Calculated properties

| crystal | space group | method | result |
|---|---|---|---|
| Dy2CoSi2 (dysprosium cobalt silicide) | C2/m | r²SCAN | mean Bader basin volume (Dy) 17.2 Å³; mean Bader basin volume (Co) 15.6 Å³; mean Bader basin volume (Si) 21.7 Å³ |
| Rh(NH3)3Cl3 | P21/m | r2SCAN+rVV10 | mean Bader basin volume (Rh) 12.9 Å³; mean Bader basin volume (N) 13.4 Å³; mean Bader basin volume (H) 3.2 Å³; mean Bader basin volume (Cl) 29.0 Å³ |
| intermetallic Pu2Ir3Al | R-3m | r²SCAN | mean Bader basin volume (Pu) 18.2 Å³; mean Bader basin volume (Ir) 21.6 Å³; mean Bader basin volume (Al) 5.6 Å³ |
| intermetallic Sr4Mg3In | P4/mmm | r²SCAN | mean Bader basin volume (Sr) 24.6 Å³; mean Bader basin volume (Mg) 46.7 Å³; mean Bader basin volume (In) 49.1 Å³ |